Simulation summary

* Si<sub>2</sub>CGe(100) surface in Pmn2<sub>1</sub>, t<sub>film</sub> = 9.7 Å: PBEsol electron affinity (EA) 4.6 eV
* ordered MoSe<sub>0.5</sub>Te<sub>1.5</sub> in P3m1, neutral vacant selenium site, 24 atoms per supercell: LDA M<sub>tot</sub> per cell 0.000 μ_B, highest spin moment of any atom 0.000 μ_B
* GeBi<sub>2</sub>Te<sub>4</sub> in R-3m, antimony substitutional on tellurium (3-fold site), on 1 of 16 sublattice sites: rev-vdW-DF2 substitutional energy 0.7 eV
* TiTaSiGe in Pmmn: PBE heat of formation -0.3 eV/atom
* PbSiGe2 in Cm, (010) surface, 4.2 Å film: LDA (remark: doubtful: it includes the strain energy of another functional's geometry) E<sub>surf</sub> 0.8 J/m²
* NiAl<sub>2</sub>(001) surface in Immm, t<sub>film</sub> = 16.0 Å: r²SCAN work function 4.1 eV
* AlB<sub>3</sub>N<sub>4</sub>, freestanding sheet: MS2 (remark: doubtful: it includes the strain energy of another functional's geometry) alloy formation energy referenced to the corresponding BN and AlN sheets 277.8 meV per atom
* NbSiC2 in P63mc: PBE DOS near E<sub>F</sub> (about ±0.4 eV) 0.380 states/eV per atom